Calculated properties

When GaAsS4 (I-4) (under 4.5 GPa) is calculated with r2SCAN meta-GGA, the lowest optical phonon at the zone centre (negative if imaginary) is 107.1 cm⁻¹, the mean electronic relative permittivity is 6.466, the long-wavelength refractive index (mean over directions) is 2.543 and the birefringence (extraordinary less ordinary index) is 0.114.

When LuAgSSe (R-3m) (+3% biaxial (11-20) strain at constant perpendicular cell length) is calculated with HISS, the calculated smallest direct gap is 2.572 eV.

When Ca5Sb2OTe (P4/mmm) is calculated with DFT-LDA, the mean electron effective mass is 0.18 electron masses.

When BeCd3TeS3 (R3m) (lattice parameters set to BeHg3TeS3 values) is calculated with HSE06 hybrid DFT, the mean distance to the nearest neighbour is 2.348 Å and the mean distance from the Cd site to its 4 nearest neighbours is 2.633 Å.

When Sr2SeH2 (I4/mmm) (+2.25% shear strain between [110] and [001]) is calculated with DFT-LDA, the static dielectric constant is 12.

We ran TM on YTaN2 (P63/mmc) (on the lattice of ScTaN2) and found that its density of states within about 0.2 eV of the Fermi level is 0.034 states/eV per atom.

We ran PBEsol+D3(BJ) on Rb4HIBr2 (P2/m) (remark: doubtful) and found that its mean electron effective mass is 1.03 electron masses.

We ran r2SCAN meta-GGA on In3AlSb2As2 (C2) (under 1 GPa) and found that its volume is 30 Å³ per atom.

When gamma-TiAl (P4/mmm) (-2% uniaxial strain parallel to [001]) is calculated with DFT-LDA (remark: without LO-TO splitting), the highest zone-center phonon frequency is 326 cm⁻¹.

We ran DFT (PBEsol) on CdSnGePAs (P1) and found that its volume is 24 Å³ per atom.

When hcp Ag (P6_3/mmc) (+2% biaxial (11-20) strain at constant perpendicular cell length) is calculated with WC, the density of states within about 0.2 eV of the Fermi level is 0.286 states/eV per atom and the mean Fermi velocity is 13.53 10⁵ m/s.

We ran DFT (PBEsol) on GaAl2As3 (C222) and found that its longitudinal speed of sound in a polycrystal is 5.447 km/s, its transverse speed of sound in a polycrystal is 3.097 km/s and its elastic Debye temperature is 361.1 K.

We ran SOGGA on KRbSnCl6 (P3m1) (remark: doubtful: the cell and its end members may not have kept one structure) and found that its energy of mixing from Rb2SnCl6 and K2SnCl6 in the P-3m1 structure is 0.040 meV/atom.

When LaHS2 (P21/m) (-3% uniaxial strain along [100]) is calculated with HSE06 hybrid DFT (remark: without LO-TO splitting), the highest zone-center phonon frequency is 2707 cm⁻¹.

When AgBS2 (C2/c) is calculated with r2SCAN meta-GGA, the calculated band gap is 1.8 eV.

We ran vdW-DF2 on Pd4CuIn3 (P4/mmm) and found that its formation energy is -0.3 eV per atom.